Within r2SCAN meta-GGA, Ti2VMo5 (I4/mmm) is found to have a permittivity at 633 nm (ε1) of -3.4 and a permittivity at 633 nm (ε2) of 28.